First-principles data

| crystal | symmetry | system | method | remark | result |
|---|---|---|---|---|---|
| cadmium peroxide (CdO2) | Pa-3 | on the lattice of MgO2 | DFT-r2SCAN | - | average nearest-neighbor distance ⟨d_NN⟩ 1.640 angstrom; Cd-site bond length averaged over the 6 nearest neighbours 2.086 angstrom |
| BeZnSn2As4 | I-4 | - | DFT-r2SCAN | - | formation enthalpy -0.26 eV per atom |
| Ti4ZrN4 | I4/m | - | DFT-r2SCAN | without LO-TO splitting | top zone-centre optical mode 567 cm^-1 |
| Sn3Pb3C4Ge2 | Cm | - | DFT (LDA) | - | cell volume per atom 19.5 A^3/atom |